Simulation summary

r2SCAN+rVV10 run on ScGeSbTe4 in R3m finished: atomic volume = 30 Å³/atom
TM run on Ca₃SeSi₃ in Cmmm, no. 65 finished: atomic volume = 31 Å³/atom
r2SCAN+rVV10 run on Sr-Al compound SrAl in I4/mmm, no. 139 finished: atomic volume = 30 Å³/atom
OFR2 run on Zr-W-Rh compound Zr₂WRh in P4/mmm, no. 123 finished: atomic volume = 18 Å³/atom
r2SCAN meta-GGA run on HgZn4SSe4 in R3m finished: atomic volume = 23 Å³/atom
r2SCAN meta-GGA run on B₃P₂N in P3m1, no. 156 finished: atomic volume = 10 Å³/atom
EAM (force field) run on L12 TiAl₃ finished: atomic volume = 17 Å³/atom
PET-OMAD-S (machine-learned potential) run on SnHfSi₂O₈ in Cmm2, no. 35 finished: atomic volume = 10 Å³/atom
DFT (PBEsol) run on sodium copper fluoride (NaCuF₆) in R-3m, no. 166, pressure: 1.5 GPa finished: atomic volume = 12 Å³/atom
r2SCAN meta-GGA run on AgCuHgSnTe₄ in I-4, no. 82, pressure: 6 GPa finished: atomic volume = 29 Å³/atom
DFT-LDA run on Ti-Ir-Rh-Ga compound TiIrRhGa in F-43m, no. 216 finished: atomic volume = 14 Å³/atom
rVV10 run on La₂Pd₂SiAs in P-6m2, no. 187, pressure: 2 GPa finished: atomic volume = 23 Å³/atom
HSE06 hybrid DFT run on chalcopyrite-type BeSiP₂ finished: atomic volume = 17 Å³/atom
r2SCAN meta-GGA run on MgScNO in Pmma, no. 51 finished: atomic volume = 12 Å³/atom
PET-OMat-S (machine-learned potential) run on Gd-Mn-Fe compound Gd₂MnFe₂ in Immm, no. 71, pressure: 5 GPa finished: atomic volume = 17 Å³/atom
DFT (PBEsol) run on scandium molybdenum tin nitride (Sc₃MoSn₂N₂) in P3m1, no. 156 finished: atomic volume = 16 Å³/atom
DFT (PBEsol) run on ordered Ag₂PbSTe₁.₅Se₀.₅ in P1, no. 1 finished: atomic volume = 29 Å³/atom
r2SCAN meta-GGA run on ordered Mg₀.₇₅Zn₀.₂₅O in Pmm2, no. 25, biaxially strained by +3% in the (001) plane finished: atomic volume = 11 Å³/atom
DFT (PBEsol) run on In-Sn compound In₄Sn in C2/m, no. 12 finished: atomic volume = 26 Å³/atom
DFT (PBEsol) run on Ta-V-Pd compound TaV₂Pd₉ in P-3m1, no. 164 finished: atomic volume = 14 Å³/atom
HSE06 hybrid DFT run on Ti-Pd-Au compound Ti₄PdAu in Cmmm, no. 65 finished: atomic volume = 16 Å³/atom
HISS run on In₄Al₃As₂Sb₅ in R3m, no. 160 finished: atomic volume = 30 Å³/atom
HSE06 hybrid DFT run on Ta-W-Cu compound Ta₂W₂Cu in I4/mmm, no. 139 finished: atomic volume = 16 Å³/atom
DFT-LDA run on In2SSe2 in R-3m finished: atomic volume = 23 Å³/atom